kinetic Monte Carlo on the mean of r²SCAN and BEEF-vdW gives the monolayer Ru/Pt(111) surface with oxygen adsorbed from 30 L of O₂ at 400 K an O adatom coverage of 0.71 ML.
r²SCAN (on a learned potential's structure, mesh ang: 32) predicts that the (101̄2) ruthenium grain boundary containing an interstitial carbon impurity in cavity 2 has a grain boundary segregation energy per defect of -0.88 eV and an interfacial energy of the grain boundary of 0.2 J m-2.